Calculated properties

Task: estimate the r²SCAN+rVV10 result for the reaction MoCl5 → MoCl4* + Cl* at a full inhibitor layer of butyltrihydroxysilane (bound by Si(nBu)(OH)3 → SiC4H11O3* + ½ H2; 5.6 per nm²), less one molecule per cell, on bare TiN(100) surface (1.78 nm² cell) (remark: an unconfirmed saddle).
Answer: Bader net atomic charge of the reacting Ti at the saddle point 1.90 e, Bader net atomic charge of the reacting Mo at the saddle point 1.79 e and Bader net atomic charge of the reacting Cl at the saddle point -0.72 e